Computed values

We ran DFT (PBEsol) on Zr2RuZn (P4/mmm) and found that its elastic stiffness c33 is 179.4 GPa, its elastic stiffness c44 is 56.70 GPa, its intraband plasma frequency ωp (isotropic average) is 3.424 eV, its unscreened plasma energy in the basal plane is 3.435 eV, its Drude ħω_p (c-axis component) is 3.402 eV and its bulk resistivity × MFP, directional mean is 19.62 10⁻¹⁶ Ω m².
We ran r2SCAN meta-GGA on orthorhombic Ba4SeTe3 (Pmmm, #47) (at p = 6 GPa) and found that its maximum distance from Ba to its first-shell neighbors is 3.412 Å and its volumetric strain is -12.85 %.
We ran HSE06 hybrid DFT on open-framework Si (Si24) (uniaxial [010] strain of +0.8%) and found that its maximum distance from Si to its first-shell neighbors is 2.384 Å and its ⟨ε⊥⟩ is -0.164 %.
We ran DFT (PBEsol) on MgHg4S4Se (R3m) (-1.6% biaxial strain in the (0001) plane) and found that its lowest q = 0 optical phonon frequency ν_opt (minus sign if imaginary) is 18.59 1/cm.
When hexagonal AlSc4C2Sb (P-6m2, #187) is calculated with MACE-MPA-0 (machine-learned potential) (remark: without LO-TO splitting), the highest optical phonon frequency at Γ is 451 1/cm.
We ran BEEF-vdW on tetragonal Al4Co5Ge (P4/mmm, #123) and found that its lowest q = 0 optical phonon frequency ν_opt (minus sign if imaginary) is 79.37 1/cm.
We ran HSE06@PBE on cubic perovskite HgCsF3 (-3.6% (111) biaxial strain, out-of-plane dimension fixed) and found that its calculated electronic band gap is 2.52 eV.
When KLi2P (Pmmn) is calculated with DFT (PBEsol) (remark: doubtful), the static dielectric constant κ is 11.2.